Sb on Si's site near the interface of SiO2 on Si(001) (model 3), 1.2 Å deep in the a-SiO2 layer measured from interface 2, bonded to 4 O
functional: hybrid DFT (HSE06)
remark: one site in one model; shallow levels aren't counted; includes a wider rearrangement of the stack
q(EF = E_VBM), Si: 1 e
q at EF = E_CBM of Si: -1 e